Simulation summary

Within ωB97X-D3(BJ), the reactant complex for gas-phase abstraction from MoCl4 by GeH3 to give MoCl3 and GeH3Cl (quartet) is found to have an entropy at 298 K and 1 bar relative to the separated reactants of -149.7 J/(mol K), a Mo-Ge distance (additional bond between the two reactants) of 2.78 Å, a Mo-Ge Mayer bond order (additional bond between the two reactants) of 0.47, a total Hirshfeld charge on the first reactant's atoms of -0.12 e and a net spin population on the first reactant's atoms of 2.49.
Within HSE06-D3(BJ)//r2SCAN+rVV10, the etch reaction MgCl2(s) + Htfac(g) → MgCl(tfac)(g) + HCl(g) (tfac = trifluoroacetylacetonate) of MgCl2(s) (space group R-3m) (remark: only r2SCAN+rVV10 has a lab check's verdict) is found to have an overall reaction energy per atom removed of 2.15 eV.
Within harmonic transition-state theory on rev-vdW-DF2, the dissociation of adsorbed N2H4 into adsorbed NH2NH and H on O-precovered Ru(0001) (5.9 O atoms per nm²) (1.02 nm² cell) (remark: this method missed its lab check on clean surfaces' barriers; any barrier to entering the layer is left out) is found to have a log10 of the reaction probability per collision from the gas (300 °C, if the layer doesn't block it) of 0.0.
A Zn atom (with a share of the trapped electrons; neighbours O at 1.91, 1.97 and 2.25 Å; nearest metal Zn at 2.49 Å; 4.9 Å from the defect) at interstitial H (charge -1; as a hydroxyl; nearest metals Zn at 2.5 Å, Zn at 2.5 Å, Zn at 2.8 Å, Zn at 2.9 Å and Ga at 3.0 Å) in a-Ga-Zn-O (cation ratio Ga:Zn = 1:5) was studied in LAK on r2SCAN geometries (remark: such values missed their lab check; a learned potential made the glass; metals trap two of the electrons, and in HSE06 such forms are almost never as stable as charge +1; includes a lasting rearrangement of the glass), where its quadrupole coupling C_Q of ⁶⁷Zn equals 32.5 MHz and its field-gradient asymmetry η equals 0.25.
Within rev-vdW-DF2, an antiparallel bilayer of GaSe-type InS on SnSe2 sliding from AbC AccA to AbC BaaB stacking (sites lettered from the bottom, anions in capitals, strained to a common lattice) (remark: not checked against measurements; sensitive to the choice of valence shells) is found to have an interlayer binding energy (in AbC AccA stacking) of 16.35 meV/Å², a sliding barrier (out of AbC AccA stacking) of 18.57 meV per unit cell, a sliding barrier per area (out of AbC AccA stacking) of 1.440 meV/Å², a sliding barrier (out of AbC BaaB stacking) of 15.36 meV per unit cell and a peak interlayer shear stress (out of AbC AccA stacking) of 300 MPa.
Within harmonic transition-state theory on rev-vdW-DF2, TiI* → Ti* + I* on Al-terminated Al3Ti(110) with 10.7 C/nm² precoverage (1.4 nm² cell) (remark: this method missed its lab check on clean surfaces' barriers; the surface itself rearranges; the layer has a lower arrangement that the search missed; may include a further rebuilding of the surface) is found to have a log10 of the forward rate constant in s⁻¹ (200 °C) of 9.3, a log10 of the forward rate constant in s⁻¹ (300 °C) of 9.8 and a log10 of the forward rate constant in s⁻¹ (400 °C) of 10.1.
Within RPBE on r2SCAN+rVV10 geometries, a wurtzite Al0.67Sc0.33N(0001) thin-film capacitor with its top and bottom Mo(110) electrodes shorted together (8 cation planes thick, ordered alloy with zigzag chains of the rarer cation, bcc Mo strained to fit the film, single domain, with Mg in place of all the outermost cations at its top interface, polarized away from the top interface) (remark: the same calculation in HSE06 missed its lab check) is found to have an electron barrier (interface that the polarization points away from) of 1.44 eV, an electron barrier (interface that the polarization points toward) of 1.16 eV, a hole barrier (interface that the polarization points away from) of 1.41 eV and a hole barrier (interface that the polarization points toward) of 1.70 eV.
the reaction Mo((CH3)3CN)2Cl2(g) + chd(g) → Mo(s) + C6H6(g) + 2 CH3C(CH2)CH3(g) + H2(g) + N2(g) + 2 HCl(g) (chd: 1,3-cyclohexadiene) was studied in ωB97M(2) with measured sublimation enthalpies (remark: the same calculation in ωB97M-V missed its lab check), where its reaction enthalpy at 298 K equals 1.52 eV.
Within GGA-PBEsol, a perovskite cell of 8 BaTiO3 units with co-substitution of 1 Ti by Zn and 2 Ba by La (lowest arrangement found, stress-free, space group Cm, pseudocubic axes a ≤ b ≤ c, single domain at 0 K and fixed strain) (remark: the same calculation in r2SCAN+rVV10 missed its lab check; the cell is polar, so this may be a frozen ferroelectric's response) is found to have a lowest principal static permittivity of 40.5, a middle principal static permittivity of 65.9 and a highest principal static permittivity of 346.
a Ga-site vacancy close to the Al2O3/In0.5Ga0.5As(001) interface (As-terminated substrate) (8.4 Å into the In0.5Ga0.5As from interface 2, the lower As-terminated (001) face of In0.5Ga0.5As against Al2O3, at a site bonded to 4 As) was studied in HISS (remark: one site in one model; the same calculation in HSE06 missed its lab check), where its effective correlation energy U (charge -2) equals 0.32 eV.
Within r²SCAN, an O atom (bonded to 4 In; 3.97 Å from the defect) at interstitial H (charge +1; as a hydroxyl; nearest metals Ga at 2.4 Å, Zn at 2.4 Å, Zn at 2.7 Å, In at 3.0 Å and In at 3.2 Å) in amorphous mixed oxide of indium, gallium and zinc in the atomic proportions 3:1:1 (remark: such values missed their lab check; a learned potential made the glass) is found to have a quadrupole coupling C_Q of ¹⁷O of -2.00 MHz and a field-gradient asymmetry η of 0.05.
F on O's site in amorphous In-Ga-Zn oxide (In:Ga:Zn = 10:1:1) (at an O site originally bonded to Ga at 1.84 Å, In at 2.04 Å, In at 2.14 Å) was studied in HISS (remark: a learned potential made the glass; not checked against measurements; one site in one model), where its Fermi level, counted upwards from the conduction band minimum, at which the ion takes two electrons and parts into a neutral O vacancy and a distant ion (charge +1) equals 0.08 eV.
Within HISS, a vacancy of O in θ-Al2O3 (space group C2/m) (on the O site with 3 Al neighbours at a mean 1.79 Å, net spin 0 μB at charge 0 and 1 μB at charge -1) (remark: such values missed their lab check) is found to have an emission width at 0 K (hole capture at charge -1) of 0.73 eV.
A Ga atom (with a share of the trapped electrons; neighbours O at 1.90, 1.91 and 1.93 Å; nearest metal In at 2.68 Å; 3.85 Å from the defect) at interstitial H (charge -1; as a hydroxyl; nearest metals Ga at 2.5 Å, In at 2.7 Å, In at 2.8 Å, In at 3.2 Å and Ga at 3.2 Å) in amorphous In-Ga-Zn oxide (In:Ga:Zn = 1:4:1) was studied in HSE06 on r2SCAN geometries (remark: such values missed their lab check; a learned potential made the glass; metals trap two of the electrons, and in HSE06 such forms are almost never as stable as charge +1), where its quadrupole coupling C_Q of ⁷¹Ga equals -21.1 MHz and its field-gradient asymmetry η equals 0.27.
V_N near the interfaces of SiO2 on polar-terminated GaN (5.9 Å into the GaN from interface 2, the N face, (000-1), of GaN against SiO2, at a site bonded to 4 Ga) was studied in HSE (remark: one site in one model; not converged with the cell's size; this method missed its lab check), where its effective correlation energy U (charge +2) equals -0.10 eV.
Within binary-encounter-Bethe (BEB) theory on Hartree-Fock orbitals with an ωB97M-V threshold, gaseous Cu(MeCp)2 (name: bis(methylcyclopentadienyl)copper) (remark: not checked against measurements; its ionization threshold is unsure) is found to have a peak total electron-impact ionization cross section of 28.9 Å² and an electron energy at the peak of the ionization cross section of 77 eV.
Within LAK on r2SCAN geometries, an O atom (bonded to 2 In and 3 Zn; 3.88 Å from the defect) at an O vacancy holding two H (charge 0; as two H on metals; the missing O was bonded to 2 In and 2 Zn; nearest metals Zn at 1.9 Å, In at 2.2 Å, In at 2.5 Å, Zn at 2.7 Å and Zn at 3.6 Å) in a-In-Zn-O (cation ratio In:Zn = 1:5) (remark: such values missed their lab check; a learned potential made the glass) is found to have a quadrupole coupling C_Q of ¹⁷O of -1.31 MHz.
Within GGA-PBEsol, a single Ni adatom on V(110) is found to have a distance to the nearest V atom (at the easiest hop's saddle) of 2.23 Å, a height above the clean surface's outermost atom (at the easiest hop's saddle) of 1.71 Å, a Bader charge (at the easiest hop's saddle) of -0.57 e and a magnitude of its Hirshfeld spin moment (at the easiest hop's saddle) of 0.00 μB.
P on Ga's site at the Ga core of the 30° Shockley partial in GaAs (space group F-43m) (Burgers vector 1/6⟨112⟩, line along ⟨110⟩, glide plane (111), core structure: glide set, with its core atoms paired along the line, one defect per 16.0 Å of line) was studied in r²SCAN, where its distance from P to its nearest atom (in the bulk, charge +2) equals 2.39 Å and its Löwdin charge of P (in the bulk, charge +2) equals 0.32 e.
A Ga atom (neighbours O at 1.81, 1.86, 1.86 and 1.90 Å; nearest metal Ga at 2.94 Å) in amorphous mixed oxide of indium, gallium and zinc in the atomic proportions 2:3:1 (defect-free, quenched sample 8) was studied in HSE06 ΔSCF on r2SCAN geometries (remark: not checked against measurements; a learned potential made the glass), where its core-level Ga 2p binding-energy shift (relative to its element's mean in the defect-free film) equals 0.35 eV.
Within harmonic transition-state theory on optB88-vdW//rev-vdW-DF2, the reaction Rh(acac)(cod)* → Rh(cyclo[CH2CH2CHCHCH2CHCHCH])(acac)* + H* on Rh(211) precovered with 5.6 Al per nm² (1.78 nm² cell, acac: acetylacetonate, cod: 1,5-cyclooctadiene) (remark: the same calculation in rev-vdW-DF2 missed its lab check on clean surfaces' barriers; may be too fast, as any rise to the separated fragments isn't counted) is found to have a log10 of the reaction probability per collision from the gas (300 °C) of 0.0.
An Ir_Si center in 3C-SiC (space group F-43m, No. 216) (3C polytype, charge 0, spin 1/2, about Cs symmetry, nucleus: Ir with 4 C at 1.99 to 2.00 Å, part of the defect and with the most spin) was studied in HSE (remark: transition-metal guests' couplings missed their lab check; probably depends on the cell's size; the orbital term is left out, and may be large; the isotropic part lacks core polarization; in a test radical the isotropic part was over 25% off the all-electron value), where its axial ¹⁹³Ir hyperfine coupling b (A∥ = a + 2b) equals 13.3 MHz.
Within r2SCAN with semicore states, an O atom (bonded to 1 In and 3 Zn at 1.92 to 2.18 Å) in a-In-Zn-O (cation ratio In:Zn = 2:1) (defect-free, quenched sample 4) (remark: such values missed their lab check; a learned potential made the glass; the sign means little, as η is near 1) is found to have a quadrupole coupling C_Q of ¹⁷O of -2.39 MHz.
Co(acac)3 adsorbed on Co(0001) (acac: acetylacetonate) was studied in rev-vdW-DF2, where its shortest bond from adsorbate Co to surface Co equals 2.41 Å, its shortest bond from adsorbate O to surface Co equals 1.99 Å, its shortest bond from adsorbate C to surface Co equals 2.00 Å, its longest C-C bond length within the adsorbate equals 1.51 Å, its longest Co-O bond length within the adsorbate equals 2.16 Å and its longest C-O bond length within the adsorbate equals 1.37 Å.
Within r²SCAN, InGaZnO4 (R3m) containing 1.4×10²¹ cm⁻³ of Y_In defects (11.1% of In sites) (crystal with Ga and Zn in separate layers, periodic array of neutral dopants, at the undoped r2SCAN lattice, no spin-orbit coupling) (remark: not checked against measurements) is found to have a band velocity relative to the undoped band's (corrected for the array's band folding, conduction band, at the level that one electron per dopant would reach) of 1, a spectral weight kept by the unfolded band (conduction band, at the level that one electron per dopant would reach) of 96 %, a share of the band on Y (conduction band, at the level that one electron per dopant would reach) of 0.7 % and a share of the band on the replaced atom before doping (conduction band, at the level that one electron per dopant would reach) of 3.0 %.
Within collision-limit rate theory on ωB97M-V//ωB97X-D3(BJ), the gas-phase formation of Al(OH)2Cl and HCl from Al(OH)Cl2 and H2O by protonolysis (remark: this method missed its lab check on rates; no saddle was found, and the real rate may be far lower) is found to have a log10 of an upper bound on the rate constant in cm³ molecule⁻¹ s⁻¹ (100 °C, high-pressure limit) of -12.1, a log10 of an upper bound on the rate constant in cm³ molecule⁻¹ s⁻¹ (200 °C, high-pressure limit) of -11.5, a log10 of an upper bound on the rate constant in cm³ molecule⁻¹ s⁻¹ (300 °C, high-pressure limit) of -11.1 and a log10 of an upper bound on the rate constant in cm³ molecule⁻¹ s⁻¹ (400 °C, high-pressure limit) of -10.8.
Within HSE, near-interfacial V_O defect with one H atom added, a-SiO2 on a-InGaZnO4, model #2 (0.4 Å into the amorphous SiO2 from interface 1) (remark: one site in one model; not checked against measurements) is found to have a binding energy (positive if bound) relative to a free H atom (charge -1 before and after) of 2.78 eV.
Within r²SCAN, InN (P63mc) with Si on 1.39% of the In sites (4.5×10²⁰ cm⁻³) (periodic array of neutral dopants, at the undoped r2SCAN lattice, no spin-orbit coupling) (remark: the same calculation in HSE06 missed its lab check) is found to have an optical effective mass along c (undoped host with as many electrons in rigid bands) of 0.314 m_e and an optical effective mass perpendicular to c (undoped host with as many electrons in rigid bands) of 0.344 m_e.
The reaction O-H* + GeCl4 + MeNH2 → O-GeCl3* + MeNH2·HCl (first ligand exchange) on (101) face of α-cristobalite (SiO2) bearing 4.9 single silanols (≡Si–OH) per square nanometre (1.63 nm² cell) was studied in transition-state theory on HSE06-D3(BJ)//r2SCAN+rVV10 with a CCSD(T) cluster correction (remark: r2SCAN+rVV10 missed its lab check on barriers; the products lie above the transition state), where its log10 of the rate constant of crossing the barrier in s⁻¹ (from the adsorbed state, 100 °C) equals 5.0, its log10 of the rate constant of crossing the barrier in s⁻¹ (from the adsorbed state, 200 °C) equals 6.3, its log10 of the rate constant of crossing the barrier in s⁻¹ (from the adsorbed state, 300 °C) equals 7.2 and its log10 of the rate constant of crossing the barrier in s⁻¹ (from the adsorbed state, 400 °C) equals 7.8.
Within ωB97M-V without VV10//ωB97X-D3(BJ), gaseous Mg(EtCp)F (name: (ethylcyclopentadienyl)fluoromagnesium) is found to have a dipole moment of 2.87 D.
The etch step (*GeF)(*Si)2SiF + HF(g) → (*Si)2SiF2 + *GeHF (HF breaking the Si-Ge dimer bond) on Si0.5Ge0.5(100)-(2×1), with one F on each dimer atom (at the Si that starts bonded to F at 1.60, Si at 2.35, Si at 2.36 and Ge at 2.47 Å, whose 2.47 Å bond breaks, 1.22 nm² cell) was studied in rev-vdW-DF2//r2SCAN+rVV10 (remark: r2SCAN+rVV10 missed its lab check on barriers; one random arrangement of the alloy), where its activation barrier (from the adsorbed state) equals 1.30 eV.
Within HSE06 on r2SCAN geometries, an O atom (bonded to 1 In and 2 Ga; 3.39 Å from the defect) at interstitial H (charge -1; as a hydroxyl; nearest metals Ga at 2.3 Å, Zn at 2.5 Å, Zn at 3.0 Å, In at 3.2 Å and Zn at 3.4 Å) in amorphous mixed oxide of indium, gallium and zinc in the atomic proportions 1:3:2 (remark: such values missed their lab check; a learned potential made the glass; metals trap two of the electrons, and in HSE06 such forms are almost never as stable as charge +1) is found to have a quadrupole coupling C_Q of ¹⁷O of -4.02 MHz.